DFT results

[r2SCAN + transition-state theory with a kT/h prefactor] trivalent silicon center bonded to two Si and one O near the interface of (001) silicon with a SiO2 interlayer capped by HfO2 (model 2), 0.5 Å into the Si from interface 1, the upper (001) face of Si against SiO2, total charge 0, reaction: Si• + HF → Si-F + H (remark: one path at one site in one model; the released atom ends up bonded, not free; not checked against measurements): log10 of the reverse-reaction rate per second with zero-point vibrational energy correction, 125 °C = -24.9, log10 of the reverse-reaction rate per second with zero-point vibrational energy correction, 400 °C = -9.2
[HSE06 + transition-state theory with a kT/h prefactor] an O vacancy near the interface of SiO2 on relaxed Si0.25Ge0.75(001), 1.4 Å into the amorphous SiO2 from interface 1, total charge 0, reaction: Si-Si + H2 → Si-H + H-Si (remark: one path at one site in one model; the products have a lower arrangement; not checked against measurements): log10 of the reverse-reaction rate per second with zero-point vibrational energy correction, 125 °C = -9.0, log10 of the reverse-reaction rate per second with zero-point vibrational energy correction, 400 °C = 0.2
[r2SCAN+rVV10 + transition-state theory with a kT/h prefactor] an O dangling bond (backed by two Al) near the interface of amorphous Al2O3 on monolayer MoS2, 1.6 Å into the amorphous Al2O3 from interface 1, total charge 0, reaction: O-H + H′2 → O-H′ + HH′ (remark: one path at one site in one model; an end point may not be fully relaxed; more than one step, with one saddle converged; not checked against measurements): log10 of the reverse-reaction rate per second with zero-point vibrational energy correction, 125 °C = -4.7, log10 of the reverse-reaction rate per second with zero-point vibrational energy correction, 400 °C = 2.7
[r2SCAN+rVV10 + transition-state theory with a kT/h prefactor] a Si dangling bond (backed by three O) near the interface of SiO2 on Si(110), 4.3 Å into the amorphous SiO2 from interface 2, total charge 0, reaction: Si• + NH3 → Si-NH2 + H (remark: one path at one site in one model; the bonds that change differ from those named; not checked against measurements): log10 of the reverse-reaction rate per second with zero-point vibrational energy correction, 125 °C = 9.4, log10 of the reverse-reaction rate per second with zero-point vibrational energy correction, 400 °C = 11.1
[HISS + transition-state theory with a kT/h prefactor] O vacancy near the o-Hf0.5Zr0.5O2(100)/a-SiO2 interface, 1.8 Å into the amorphous SiO2 from interface 1, total charge 0, reaction: Si-Si + HF → Si-F + H-Si (remark: one path at one site in one model; an end point may not be fully relaxed; may include a change elsewhere in the stack; the path dips below its end; the products have a lower arrangement; not checked against measurements): log10 of the reverse-reaction rate per second with zero-point vibrational energy correction, 125 °C = -11.9, log10 of the reverse-reaction rate per second with zero-point vibrational energy correction, 400 °C = -1.5
[HISS + transition-state theory with a kT/h prefactor] undercoordinated Si atom with three C neighbours near the interface of 4H-SiC/SiO2 on the polar faces of the 4H-SiC, 0.8 Å into the 4H-SiC from interface 1, the Si face, (0001), of 4H-SiC against SiO2, total charge 0, reaction: Si-H + H′2 → Si-H′ + HH′ (remark: one path at one site in one model; an end point may not be fully relaxed; the products have a lower arrangement; the same calculation in HSE06 missed its lab check): log10 of the reverse-reaction rate per second with zero-point vibrational energy correction, 125 °C = -23.3, log10 of the reverse-reaction rate per second with zero-point vibrational energy correction, 400 °C = -8.3
[r2SCAN + transition-state theory with a kT/h prefactor] pristine Si-O bond near the interface of a monoclinic HfO2(001) layer on amorphous SiO2, 0.6 Å into the amorphous SiO2 from interface 1, total charge 0, reaction: Si-O + HF → Si-F + H-O (remark: one path at one site in one model; the bonds that change differ from those named; an end point may not be fully relaxed; the path dips below its end; not checked against measurements): log10 of the reverse-reaction rate per second with zero-point vibrational energy correction, 125 °C = 0.6, log10 of the reverse-reaction rate per second with zero-point vibrational energy correction, 400 °C = 5.9
[r2SCAN+rVV10 + transition-state theory with a kT/h prefactor] a Ga dangling bond (backed by three As) near the interface of HfO2 on GaAs(110), 1.0 Å into the GaAs from interface 2, the lower (110) face of GaAs against HfO2, total charge 0, reaction: Ga• + NH3 → Ga-NH2 + H (remark: one path at one site in one model; the released atom ends up bonded, not free; not checked against measurements): log10 of the reverse-reaction rate per second with zero-point vibrational energy correction, 125 °C = 1.9, log10 of the reverse-reaction rate per second with zero-point vibrational energy correction, 400 °C = 6.6
[HSE06 + transition-state theory with a kT/h prefactor] O3≡Si• dangling bond near the SiO2/Si0.5Ge0.5(001) interface, with the Si0.5Ge0.5 pseudomorphically strained to Si, 3.6 Å into the amorphous SiO2 from interface 2, total charge 0, reaction: Si-Cl + H2O → Si-OH + HCl (remark: one path at one site in one model; not checked against measurements): log10 of the reverse-reaction rate per second with zero-point vibrational energy correction, 125 °C = -5.3, log10 of the reverse-reaction rate per second with zero-point vibrational energy correction, 400 °C = 2.4
[r2SCAN + transition-state theory with a kT/h prefactor] V_O near the a-Y2O3/a-SiO2 interface, 0.7 Å into the amorphous Y2O3 from interface 1, total charge 0, reaction: the O vacancy + H2 → 2 H on its cations (remark: one path at one site in one model; the H2 is bound to the site; not checked against measurements): log10 of the reverse-reaction rate per second with zero-point vibrational energy correction, 125 °C = -2.6, log10 of the reverse-reaction rate per second with zero-point vibrational energy correction, 400 °C = 4.0
[HISS + transition-state theory with a kT/h prefactor] an O dangling bond (backed by one Hf) near the interface of amorphous HfO2 on monolayer WSe2, 1.2 Å into the amorphous HfO2 from interface 1, total charge 0, reaction: O-H → bare O + H on a nearby anion (remark: one path at one site in one model; the atom ends bonded to another, not bare; not checked against measurements): log10 of the reverse-reaction rate per second with zero-point vibrational energy correction, 125 °C = 6.3, log10 of the reverse-reaction rate per second with zero-point vibrational energy correction, 400 °C = 9.3